Calculated properties

Calculations on Cd2Zn2TeSe2S (space group R3m) (superlattice period 1 + 1) with SevenNet-l3i5+D3(BJ) (machine-learned potential) yield a bulk modulus of 52 GPa.

With PET-OMAD-S (machine-learned potential), we obtain for ordered Nb0.5Ta0.5Si2 (space group F222) a bulk modulus of 169 GPa.

With PET-OMAD-S (machine-learned potential), we obtain for Ta6SnSb (space group Pm-3) (1 + 1 superlattice) a bulk modulus of 184 GPa.

With SevenNet-l3i5 (machine-learned potential), we obtain for Pt2NiPdGe4 (space group P21) (2 + 2 superlattice) a bulk modulus of 128 GPa.